First-principles data

Compound  Space group  Method  Remark  Formation energy per atom [eV/atom]
In5As3SO2  Pmm2, orthorhombic  PBEsol+D3(BJ)  doubtful: it includes the strain energy of another functional's geometry  -0.4
MgTaI4  R-3m, rhombohedral  GGA-PBEsol  doubtful: it includes the strain energy of another functional's geometry  -0.6